Calculated properties

When cubic Ti2C is calculated with PBEsol, the intrinsic resistivity at 300 K is 20 uOhm cm.